Calculated properties

Task: estimate the DFT-PBEsol result for ordered Zn0.4Cd0.2Hg0.4Se0.4Te0.6 [P1] (P1 ordered phase, 54% dissimilar pairs).
Answer: energy difference ΔE with respect to the Cm arrangement having 54% dissimilar-atom pairs 0.504 meV per atom

Task: estimate the r²SCAN50 result for ordered InP0.375Sb0.625 [Cm] (Cm ordered phase, 46% dissimilar pairs) (remark: doubtful: it includes the strain energy of another functional's geometry).
Answer: energy difference ΔE with respect to the Cm arrangement having 54% dissimilar-atom pairs 17.53 meV per atom

Q: What does DFT-r2SCAN give for Cu2CaSiSe3Te [Amm2] (Cm ordered phase, 41% dissimilar pairs) (remark: doubtful: it includes the strain energy of another functional's geometry)?
A: The energy difference ΔE with respect to the Cm arrangement having 54% dissimilar-atom pairs is 4.577 meV per atom.